Calculated properties

Within r2SCAN meta-GGA, Ag4Mg6Ba (space group P-6m2) is found to have a unit-cell edge length a of 7.974 Å and a c lattice constant of 4.559 Å.

Al2RhNb (space group P4/mmm) was studied in PET-OMAD-S (machine-learned potential) (remark: without LO-TO splitting), where its ω_max(Γ) equals 370 cm^-1.

Within DFT (PBEsol), Ti6C2N (space group P42/mnm) is found to have a V/N of 12.6 Å3/atom.

The (010) surface of Ta5Ru6Pt (space group Immm) (10.2 Å film) was studied in optB88-vdW, where its WF equals 4.41 eV.

ZnScLa2 (110) (space group P4mm) (7.5 Å thick) was studied in r²SCAN+SOC (remark: doubtful: it includes the strain energy of another functional's geometry), where its surface formation energy equals 0.84 J/m2.

Within HSE06@PBE, the (110) surface of Zn2CdS3 (space group Cmc21) (11.7 Å film) is found to have an ionization potential of 6.79 eV.

In2ScYN4 (110) (space group P4mm) (7.0 Å thick) was studied in HSE12s, where its ionization potential equals 4.26 eV.

Within HISS, the point defect La_Nb in beta-Nb2C (1 of 18 replaced) is found to have a density of states within about 0.4 eV of the Fermi energy of 0.381 states/eV per atom.

Within r2SCAN meta-GGA, Li substituting for Zn in Ir3CuZn4 (space group I4/mmm) (25% Li) is found to have a unit-cell edge length a of 4.184 Å, a c lattice constant of 11.88 Å, an avg. dopant–NN distance (8 neighbors) of 2.554 Å and a relative change in volume per atom of -2.352 %.

Within PET-OMat-S (machine-learned potential), Sn4CdSe5 (space group I4/mmm) is found to have an elastic modulus C44 of 7.64 GPa, a Poisson's ratio (Voigt–Reuss–Hill average) of 0.310, a longitudinal sound velocity v_l (polycrystalline) of 3.397 km/s, a transverse sound velocity v_t of the polycrystalline aggregate of 1.782 km/s and an elastic Debye temperature θ_D of 197.5 K.

The point defect Fe_Mn in Hg3MnSe4 (space group P-43m) (1 of 4 replaced) was studied in HSE06 hybrid DFT, where its cell spin magnetic moment equals 19.03 Bohr magnetons and its largest local spin magnetic moment μ_spin equals 4.478 Bohr magnetons.

The point defect Nb_Zr in ordered Hf0.5Zr0.5Al2 (space group F-43m) (1 of 4 replaced) was studied in LAK (remark: doubtful: it includes the strain energy of another functional's geometry), where its substitution energy equals 0.65 eV.

The point defect Ga_Sb^× (site 3 of 8) in ordered Ga0.125Al0.875Sb (space group Cm) (32 atoms/cell) was studied in HSE06 hybrid DFT, where its theoretical maximum bandgap in the neighbourhood of the Fermi energy equals 1.192 eV and its theoretical energy separation between the highest filled and lowest empty states equals 0.000 eV.

AuY2Mg (space group P4/mmm) was studied in MACE-MPA-0 (machine-learned potential), where its V/N equals 25.4 Å3/atom.

Within DFT-LDA, the point defect Sb_Hg in HgTe (space group F-43m) (1 of 16 replaced) (remark: doubtful: it includes the strain energy of another functional's geometry) is found to have a substitution energy of 1.49 eV.

Ag substituting for Cu in BaCu2O2 (space group I41/amd) (1 in 12) was studied in HSE06 hybrid DFT, where its theoretical maximum bandgap in the neighbourhood of the Fermi energy equals 2.666 eV and its theoretical energy separation between the highest filled and lowest empty states equals 2.666 eV.

A neutral Rh vacancy (site 3 of 4) in Ti2MoRh9 (space group P4/mmm) (48-atom cell, from the pure elements) was studied in HSE06 hybrid DFT (remark: doubtful: it includes the strain energy of another functional's geometry), where its E_f equals 3.38 eV.

In4CuPt2 (space group R-3m) was studied in DFT (PBEsol), where its V/N equals 20.4 Å3/atom.

Within OFR2, a neutral Sb-on-Pd antisite (site 2 of 3) in Pd5Cu2Sb (space group Fmmm) (32-atom cell, from the pure elements) (remark: doubtful: it includes the strain energy of another functional's geometry) is found to have an E_f of 0.26 eV.

The point defect V_Ca^× (next to 3 Al, 6 Ca and 5 Mg) in AlMg2Ca3 (space group Cmmm) (36-atom simulation cell, with respect to the elemental phases) was studied in TM (remark: doubtful: it includes the strain energy of another functional's geometry), where its E_f equals 1.56 eV.

ordered Ge0.4Si0.6 (001) (space group C2/c) (film thickness: 15.5 Å, termination: H) was studied in DFT (PBEsol), where its theoretical minimum direct energy gap equals 1.177 eV.

The (110) surface of Cs2RbFeF6 (space group Fm-3m) (9.7 Å film) was studied in r2SCAN meta-GGA, where its surface formation energy equals 0.36 J/m2.

Within optB88-vdW, the point defect Cl_Br in CuAs7PS7Br (space group P21/c) (1 of 4 replaced) (remark: doubtful: it includes the strain energy of another functional's geometry) is found to have a substitution energy of -0.24 eV.

ScGeTaO6 (100) (space group P42nm) (9.3 Å thick) was studied in HSE06 hybrid DFT, where its theoretical VBM–CBM gap equals 4.34 eV.